compound  symmetry  case  method  remark  A$_{iso}$(¹¹⁵In) [MHz]  ¹¹⁵In anisotropic HF coupling A$_{aniso}$ (A∥ = A$_{iso}$ + 2A_aniso) [MHz]
cubic InP  F-43m  (B$_\text{In}$ + H$_\text{i}$) complex, charge 0, spin 1/2, about C3v symmetry, nucleus: In with 4 P at 2.55 to 2.56 Å, 6.29 Å from the atom with the most spin, mean of 3 alike  HSE06 hybrid DFT  this charge is never the stable one; the isotropic part lacks core polarization  28.2  3.01
bixbyite In$_{2}$O$_{3}$  Ia-3  (Al$_\text{In}$ + N$_\text{O}$) complex, charge +2, spin 1/2, on the In site with 6 O at a mean 2.19 Å, about C1 symmetry, nucleus: In with 6 O at 2.10 to 2.28 Å, 3.18 Å from the atom with the most spin  HSE06 hybrid DFT  the isotropic part lacks core polarization  45.1  4.49